DFT results

ScRu$_2$Si$_2$ in Pbcm, 99Ru Mössbauer effect by r²SCAN => mean isomer shift δ with respect to metallic ruthenium -0.28 mm/s
tetragonal ruthenium sesquisilicide, 99Ru Mössbauer effect by r²SCAN => mean isomer shift δ with respect to metallic ruthenium -0.35 mm/s
TaRu7 in P-6m2, 99Ru Mössbauer spectrum by r²SCAN => mean isomer shift δ with respect to metallic ruthenium 0.02 mm/s
Hf2Ru5B2As in P4/mbm, 99Ru Mössbauer spectrum by r²SCAN => mean isomer shift δ with respect to metallic ruthenium -0.31 mm/s